formula & space group & system & theory & remark & formation energy with Fermi level in mid gap [eV] & most stable charge with Fermi level in mid gap [e] & formation energy with Fermi level at valence band top (charge 0) [eV] \\
\hline
GaAl3P4 & P-43m, No. 215 & Sc replacing Al, an ordered alloy, with the pure elements as reservoirs & HSE06 hybrid DFT & a hybrid suits this metal reservoir poorly; not checked against measurements & -0.23 & 0.00 & -0.23 \\